At the PBEsol level, YSc2InN4 (space group P2/m) shows a cell length a of 5.619 Å, a unit-cell edge length b of 3.273 Å, a lattice constant c of 5.687 Å, a mass per unit volume of 5.903 g cm⁻³, an average nearest-neighbour interatomic distance of 2.272 Å and a β (conventional cell) of 109.9 degrees. According to PBEsol, Cu4PtNi2Al (space group R-3m) has a cell length a of 4.061 Å, a lattice constant c of 19.96 Å, a mass per unit volume of 10.38 g cm⁻³, an average nearest-neighbour interatomic distance of 2.458 Å, a minimum distance from Pt to its nearest neighbors of 2.509 Å and a distance from Pt to its farthest first-shell neighbor of 2.531 Å. At the PBE level, NaLiB2O4 (space group I-4) (at 6 GPa) shows a cell length a of 4.433 Å, a lattice constant c of 19.10 Å, a mass per unit volume of 3.067 g cm⁻³, an average nearest-neighbour interatomic distance of 1.640 Å, a minimum distance from Na to its nearest neighbors of 2.152 Å and a distance from Na to its farthest first-shell neighbor of 2.174 Å. According to PBE, ordered Sn0.5Ge0.5O2 (space group Pmn21) (+1% uniaxial strain along [100]) has a cell length a of 3.113 Å, a unit-cell edge length b of 9.299 Å, a lattice constant c of 4.614 Å, a mass per unit volume of 6.348 g cm⁻³, an average nearest-neighbour interatomic distance of 1.963 Å and a minimum distance from Sn to its nearest neighbors of 2.044 Å. At the PBE+U level, Mn5CdO8 (space group F222) shows a cell length a of 8.304 Å, a unit-cell edge length b of 8.387 Å and a lattice constant c of 9.806 Å. According to PBE, Ba2LaRuS6 (space group R-3) (at 1.5 GPa) has a cell length a of 7.284 Å, a lattice constant c of 16.65 Å, a mass per unit volume of 4.603 g cm⁻³, an average nearest-neighbour interatomic distance of 2.568 Å and an average distance from the S site to its first coordination shell of 2.368 Å. At the PBEsol level, W2MoO9 (space group P-3m1) shows a cell length a of 5.369 Å, a lattice constant c of 6.572 Å, a mass per unit volume of 6.151 g cm⁻³, an average nearest-neighbour interatomic distance of 1.896 Å, a minimum distance from Mo to its nearest neighbors of 1.892 Å and a distance from Mo to its farthest first-shell neighbor of 1.892 Å. According to PBEsol, AlScTa2O8 (space group P2) (+3% uniaxial strain along [001]) has a cell length a of 4.595 Å, a unit-cell edge length b of 5.564 Å, a lattice constant c of 5.148 Å, a mass per unit volume of 7.089 g cm⁻³, an average nearest-neighbour interatomic distance of 1.939 Å and a minimum distance from Sc to its nearest neighbors of 2.050 Å.